{"compound": "antipolar orthorhombic (Pbca) ZrO2 with Mg on 3.12% of the cation sites and Ta on 6.25% of the cation sites", "system": "stress-free, one quasi-random Zr29Ta2MgO64 cell", "method": "r2SCAN+rVV10", "mean Bader charge of Ta [e]": 3.04, "mean Bader charge of Zr [e]": 2.69, "mean Bader charge of Mg [e]": 1.78, "mean Bader charge of O [e]": -1.34}